Computed values

At the r²SCAN level, Ni at the Σ3 (111)[1-10] symmetric tilt grain boundary (coherent twin) in fcc Cu (substituting for Cu, 6.02 solute atoms per nm²) (remark: the solute's site lies off the boundary plane) shows a minimum Ni–Cu separation of 2.50 angstrom, a Bader partial charge on the Ni solute of -0.08 e and a grain boundary expansion relative to the clean boundary, measured along the boundary normal of -0.02 angstrom.